First-principles data

formula  symmetry  method  remark  lowest optical phonon at the zone centre (negative if imaginary) [cm⁻¹]
monoclinic Ag4Au3Mg2  C2/m  PET-OMat-S (machine-learned potential)  -  49.79
monoclinic InCoTi2  C2/m  GGA-PBEsol  -  63.46
Y6GeTe3Se2  C2/m  GGA-PBEsol  -  66.80
orthorhombic IrV2Ti  Ama2  PET-OMAD-S (machine-learned potential)  -  130.6
tetragonal ordered TiIn0.8Ga0.2  P4/mmm  SevenNet-0 (machine-learned potential)  -  39.58
trigonal Al3Cu2Ag3  P3m1  EAM (force field)  -  30.42
tetragonal Mo4W2Nb  I4mm  GGA-PBEsol  -  85.24
tetragonal AlAuTa2  P4mm  MACE-MPA-0 (machine-learned potential)  -  47.57
InAl2P2Sb  Imm2  GGA-PBEsol  -  56.07
tetragonal NiPtFe2  I-4m2  GGA-PBEsol  -  164.2
orthorhombic InAuPd3  Cmcm  GGA-PBEsol  -  58.59
SrZnO2  R-3m  rigid-ion Morse (force field)  doubtful: it relaxed to a cell whose proportions differ from the given one's by over 8%  -81.82
Mg2PdAu6  C2/m  PET-OMat-S (machine-learned potential)  -  55.79
MnPdAl2  P4/mmm  PET-OMat-S (machine-learned potential)  -  121.4
trigonal CdPb5S6  P-3m1  PET-MAD-S 1.6 (machine-learned potential)  -  27.81
trigonal NiCo2VSi5  P3m1  GGA-PBEsol  -  105.0